Simulation summary

Calculations on Nb$_2$Te (C2/m, no. 12) with r²SCAN, from the optical spectrum yield an intraband plasma frequency of 2.41 eV.
Calculations on Ni2FeO4 (Fd-3m) with r²SCAN, from the optical spectrum yield an intraband plasma frequency of 1.83 eV.
Calculations on Ni$_7$ZnAs$_2$ (I4/mmm, no. 139) with r²SCAN, from the optical spectrum yield an intraband plasma frequency of 4.05 eV.
Calculations on TaNi$_6$In (P4/mmm, no. 123) with r²SCAN, from the optical spectrum yield an intraband plasma frequency of 2.37 eV.
Calculations on TiW$_5$ (Cmmm, no. 65) with r²SCAN+D4, from the optical spectrum yield an intraband plasma frequency of 6.34 eV.
With r²SCAN, from the optical spectrum, we obtain for CaZnBi2 (P4/nmm) an intraband plasma frequency of 4.78 eV.
Calculations on La$_3$Ni$_2$Ga$_3$ (Cmcm, no. 63) with r²SCAN, from the optical spectrum yield an intraband plasma frequency of 3.10 eV.
With r²SCAN, from the optical spectrum, we obtain for Zr$_5$Si$_2$Bi (I4/mcm, no. 140) an intraband plasma frequency of 2.41 eV.
Calculations on Zr$_5$Si$_3$C (P6$_3$/mcm, no. 193) with r²SCAN, from the optical spectrum yield an intraband plasma frequency of 2.91 eV.
Calculations on Sc5Pt2Bi (I4/mcm) with r²SCAN, from the optical spectrum yield an intraband plasma frequency of 1.84 eV.
With PBEsol, from the optical spectrum, we obtain for AlNb$_3$N$_4$ (Pm$\bar{3}$m, no. 221) (wavelength: 800, thickness: 10) an intraband plasma frequency of 8.36 eV.
Calculations on Pd$_5$AgP (P4/mmm, no. 123) with r²SCAN, from the optical spectrum yield an intraband plasma frequency of 4.99 eV.
With r²SCAN+rVV10, from the optical spectrum, we obtain for Sc5P3 (P63/mcm) (wavelength: 520, thickness: 10) an intraband plasma frequency of 2.50 eV.
With r²SCAN, from the optical spectrum, we obtain for Nb$_3$Cr$_3$N (Fd$\bar{3}$m, no. 227) an intraband plasma frequency of 1.89 eV.
With r²SCAN, from the optical spectrum, we obtain for XA-type Fe$_2$CoSi an intraband plasma frequency of 5.28 eV.
With r²SCAN, from the optical spectrum, we obtain for Cu$_2$HfIn (Fm$\bar{3}$m, no. 225) an intraband plasma frequency of 5.59 eV.